Simulation summary

Ba3Ca2Si2N6 in C2/c by r²SCAN → volumetric mass density 4.69 g cm⁻³, energy relative to competing phases -35 meV/atom, cohesion energy 4.94 eV atom⁻¹
Pd₅Sn₂(110) surface in No. 72 by r²SCAN → WF 4.65 eV
HgIn₂Te(101̄1) surface in No. 166 by r²SCAN+rVV10 → WF 4.14 eV
LiTi3Rh4 in R-3m by r²SCAN → shear modulus of elasticity 45 GPa, elastic modulus 124 GPa
NiAs-type MgTe in P63/mmc by r²SCAN+rVV10 → volumetric mass density 4.85 g cm⁻³, cohesion energy 3.17 eV atom⁻¹; vs experimental value: MgTe (phase not stated): density 3.86 g/cm³ (hexagonal), cohesive energy 132 kcal/mol (four-coordinate structure)
Hf₅NiSb₃ in No. 193 by r²SCAN → magnetization M 0.00 μ_B/atom
AgMoO₂(PO₄) in No. 14, substitutional Ge on the P site by r²SCAN, against HSE06's band edges → acceptor ionisation energy (EA − EV) 1.09 eV, depth of the defect's deepest level from the nearer band edge 1.09 eV, defect-related photoluminescence (PL) peak energy 1.15 eV, classical capture barrier 0.30 eV
LaTaN3 in Cm by r²SCAN → volumetric mass density 8.61 g cm⁻³, energy relative to competing phases 54 meV/atom, cohesion energy 6.63 eV atom⁻¹